DFT results

With PET-OMat-S (machine-learned potential), we obtain for Cs₂KRbPt₂C₄ (Cm, #8) (under biaxial strain of -2% in the (010) plane) an average volume per atom of 27.4 Å3/atom.